We ran LDA on a SnSSe (S-Sn-Se from the bottom) on ZrSe2 bilayer sliding from AbC AcB to AbC BaC stacking (site letters run upward, cations lowercase and anions uppercase, layers constrained to equal in-plane lattice constants) (remark: not checked against measurements; rough, as the gap is nearly or fully closed; the LDA lacks long-range dispersion) and found that its binding energy between the layers in the AbC AcB stacking is 12.72 meV/Å^2.
We ran r2SCAN on the complex formed by a substitutional carbon impurity at the oxygen site and a substitutional scandium impurity at the hafnium site in ordered Hf0.5Zr0.5O2 (Pc, no. 7) (polar orthorhombic phase, Hf and Zr in alternate (001) planes, charge +2, at a 3-fold site of O, C1 symmetry, local vibrational mode: the highest of 2, mainly a stretch of O-C) and found that its fraction of the mode's kinetic energy localized on the defect's C atom is 0.65, its mode kinetic energy fraction on O at 1.36 Å from the defect's C is 0.32 and its mode kinetic energy fraction on O at 1.42 Å from the defect's C is 0.02.
We ran r2SCAN+rVV10 on the band of the symmetric Zr-O stretch of OH bonded to In and Zr (one mode per cell) at the reacting site after the step O-ZrCl3* + H2O → O-ZrCl2(OH)* + HCl (earlier: ZrCl4 binds at O-H and loses Cl as HCl) on amorphous InGaZnO4 with 6.9 OH per nm² (1.2 nm² cell) (remark: one small patch, and a learned potential made the glass; other bonds also changed, which the equation doesn't show; the product may have lower forms) and found that its mean length of the bonds involved in the stretch is 2.078 angstrom and its Cartesian interatomic force constant along the bond is 9.2 eV/Å².
We ran r2SCAN-D4//ωB97X-D3(BJ) on the reactant adduct in the vapor-phase protolysis step AlH(CH3)(NH2) + NH3 → AlH(NH2)2 + CH4 (total electron spin 0) (remark: not checked against measurements) and found that its ΔH(298 K) relative to separated reactants is -89.6 kJ mol⁻¹.
When the complex formed by a substitutional magnesium impurity at the scandium site and the hydrogen interstitial in C-type Sc2O3 (charge-state-specific ground-state geometry) is calculated with HSE06 (remark: the pair may not be bound; its two charges lie on unlike sites or axes; not checked against measurements), the trap level Et − Ev (0/-2) is 4.17 eV, the dε(0/-2)/dP, referenced to the VBM is 10 meV/GPa and the pressure dependence of the (0/-2) level depth below EC, d(EC − ET)/dP is -2 meV/GPa.
When the reaction GaCl3(g) → GaCl2* + Cl* (dissociative adsorption) at two atoms of one trimer (bare As and bare As) on clean GaAs(111)B-(2×2) surface (lateral cell area of 1.66 nm²) is calculated with r2SCAN+rVV10 (remark: not checked against measurements), the adsorption energy before reaction, E(adsorbed) − E(separated) is -0.89 eV and the reaction energy with the separated reactants as the zero of energy, to the product is -0.35 eV.
When iridium interstitial migration in HfB2 (P6/mmm, no. 191) is calculated with optB86b-vdW on r2SCAN geometries (remark: not checked against measurements; may not be converged with the cell's size), the solution energy at the highest saddle point, relative to bulk Ir is 12.46 eV.
When an O atom (bonded to 3 Ga; 2.63 Å from the defect) at interstitial H (charge +1; as a hydroxyl; nearest metals Ga at 2.4 Å, Ga at 2.4 Å, Ga at 2.8 Å, Ga at 3.0 Å and Ga at 3.1 Å) in amorphous Ga-Zn oxide (Ga:Zn = 5:1) is calculated with LAK on r2SCAN geometries (remark: such values missed their lab check; a learned potential made the glass), the nuclear quadrupole coupling constant C_Q of ¹⁷O is 2.44 MHz.
When randomly placed S atoms on Ru sites in Ru (P63/mmc) (6.2 per 100 lattice sites) is calculated with PBEsol, the shortest S–S distance is 3.13 angstrom, the closest S···Ru contact is 2.27 angstrom and the shortest Ru–Ru distance is 2.54 angstrom.
When C on N's site at the threading mixed (a+c) dislocation in AlN (P63mc) (Burgers vector 1/3⟨11-23⟩, line along [0001], glide plane (1-100), lowest core structure found, one defect per 10.0 Å of line) is calculated with HSE06 on r2SCAN geometries (remark: the same calculation in r2SCAN missed its lab check in Si; may not be converged with the cell's size), the dislocation binding energy of the defect with charge -1, positive if attractive is 1.09 eV, the dislocation binding energy of the defect with charge +1, positive if attractive is 3.64 eV and the dislocation binding energy of the defect with charge 0, positive if attractive is 1.94 eV.
When the homogeneous gas reaction in which IrCl(CO)2 oxidatively adds CH3CH2I to afford Ir(C2H5)ClI(CO)2 is calculated with transition-state theory with Eckart tunneling on ωB97M-V//ωB97X-D3(BJ) (remark: this method missed its lab check on rates; may be far slower at low pressure; backside and radical paths weren't searched), the log10 k at 100 °C (high-pressure limit, k in cm³ molecule⁻¹ s⁻¹) is -16.9, the log10 k at 200 °C (high-pressure limit, k in cm³ molecule⁻¹ s⁻¹) is -16.5, the log10 k at 300 °C (high-pressure limit, k in cm³ molecule⁻¹ s⁻¹) is -16.3 and the log10 k at 400 °C (high-pressure limit, k in cm³ molecule⁻¹ s⁻¹) is -16.1.
When N migration toward the interior of rhodium at its stepped (211) surface (9.9 at./nm² of adsorbed N (7 per simulation cell), weakest-bound atom migrating from the shallower (≤ 2.15 Å) to the deeper (2.15–4.3 Å) subsurface region, most stable site in each, others as surface spectators) is calculated with rev-vdW-DF2 + harmonic transition-state theory (remark: not checked against measurements; a whole plane shifted sideways, so it may depend on the slab's size), the log₁₀[k(200 °C)/s⁻¹] is -2.9, the log₁₀[k(300 °C)/s⁻¹] is -0.1 and the log₁₀[k(400 °C)/s⁻¹] is 1.8.
When adsorbed atomic I on the (111) surface of Cu (Fm-3m) (unreconstructed, with the B step (close-packed, with a triangular microfacet), on the vicinal (332) surface with terraces 11.7 Å wide, one I per 7.6 Å of step, with I at the step, bonded to 2 Cu of the step's edge, 2 Cu of the terrace and 1 Cu of the step's foot) is calculated with r2SCAN+rVV10 on rescaled PBEsol geometries (remark: not checked against measurements), the relative energy ΔE with respect to the most favorable terrace site is -0.04 eV.
We ran r2SCAN on Fe substituting for Si at an undissociated 60° dislocation in Si (Fd-3m, no. 227) (Burgers vector 1/2⟨110⟩, line along ⟨110⟩, glide plane (111), core structure: glide set, with a 5/7 ring and its core atoms paired along the line, one defect per 15.4 Å of line) and found that its shortest interatomic distance to Fe at the core in charge state 0 is 2.25 angstrom, its net atomic charge of Fe at the dislocation core from Löwdin population analysis, charge state 0 is 0.62 e, its m_Hirshfeld(Fe) at the dislocation core, q = 0 is 2.11 μB, its distance from the dislocation core center to the most stable site, q = 0 is 2.5 angstrom and its excess Voronoi volume, in the undecorated dislocation core, of the lowest-energy site for defect charge 0 is -0.3 %.
When the copper interstitial in bromellite (BeO) (minimum-energy geometry along the jump path) is calculated with r2SCAN (remark: a rival form or path lies close; not checked against measurements), the V_rel (q = 0) is 18.6 Å^3.
When C (P63/mmc, no. 194) (layered graphitic form, fully relaxed shear deformation on the (10-10)[-12-10] slip system) is calculated with r2SCAN+rVV10, the modulus of rigidity at low strain is 459 GPa.
We ran DD-r2SCAN on Ag on Zr's site in monoclinic ZrO2 (P21/c) (net spin 1 μB at charge -2 and 0 μB at charge -3) (remark: the host also self-traps holes; such values missed their lab check) and found that its vertical photoluminescence energy for hole capture at charge -3 is 2.04 eV and its vertical excitation energy from the VBM to the defect level, initial charge state -2 is 4.45 eV.
When gaseous HfCp(OMe) (name: (cyclopentadienyl)(methoxo)hafnium) is calculated with binary-encounter-Bethe (BEB) theory on G0W0 levels//ωB97X-D3(BJ) (remark: not checked against measurements; spin-contaminated), the kiz (Maxwellian, Te = 2 eV) is 3e-15 m³/s, the kiz (Maxwellian, Te = 3 eV) is 1.3e-14 m³/s, the kiz (Maxwellian, Te = 5 eV) is 5.3e-14 m³/s and the kiz (Maxwellian, Te = 10 eV) is 2e-13 m³/s.
When an F atom (bonded to 2 Al of the surface) of reacted PF5 (split into F4HOP (with OH from the slab, with no bond to the surface) and F (on Al)) on hydroxylated α-Al2O3(0001) (15.3 bridging OH/nm²) (at a coverage of 0.73/nm²) is calculated with PBEsol ΔSCF on r2SCAN+rVV10 geometries (remark: not checked against measurements; other products may be lower), the F 1s chemical shift referenced to gas-phase PF5, mean of 5 F bonded to P is -5.32 eV.
When the band of the antisymmetric deformation of CH3 bonded to Si (mixed with the antisymmetric deformation of CH3 bonded to Al; 4 modes per cell) at the reacting site after the step SiMe3* → SiMe2* + Me* (earlier: SiMe3(NMe2) dissociates at its bond to NMe2) on bare (111)-oriented Al (A_cell = 1.1 nm²) is calculated with r2SCAN+rVV10 (remark: such values missed their lab check in r2SCAN+rVV10; the product may have lower forms), the lowest harmonic frequency in the band is 1422 1/cm and the position of the band's highest-lying mode in the harmonic approximation is 1444 1/cm.
We ran HSE06 on the nitrogen interstitial in ordered Mg0.5Zn0.5Se (P-4m2, no. 115) (atomically ordered alloy) (remark: a lower state may be missing; the host's gap may be too narrow; this method missed its lab check) and found that its trap level Et − Ev (+1/0) is 1.02 eV, its trap depth Ec − Et (+1/0) is 1.93 eV, its trap level Et − Ev (0/-1) is 1.53 eV and its trap depth Ec − Et (0/-1) is 1.41 eV.
When the bromine interstitial in Ta (Im-3m, no. 229) (energetically preferred site, Br with 6 neighboring Ta) is calculated with r2SCAN (remark: rough, from a coarse k-mesh), the defect relaxation volume is 25.9 Å^3.
When the vapor-phase conversion of SiH2I2 and CF3 into SiHI2 and CHF3 by an abstraction mechanism is calculated with ωB97M-V//ωB97X-D3(BJ) (remark: this method missed its lab check on activation energies), the enthalpy barrier at 298 K with respect to the free reactants on the doublet potential energy surface is 11.8 kJ mol⁻¹.
When the aqueous-phase conversion of [Ca(C5H7O2)(H2O)5]⁺ to [Ca(C5H7O2)(OH)(H2O)3] with release of H2O and H⁺ (ligand, in any protonation state: acetylacetonate) is calculated with r2SCAN-D4/SMD//B3LYP-D4 with 12 explicit outer waters (remark: the same calculation in ωB97M-V/SMD missed its lab check; the method's mean absolute error on like measurements is 2.6 log units), the pKa (25 °C) is 11.5.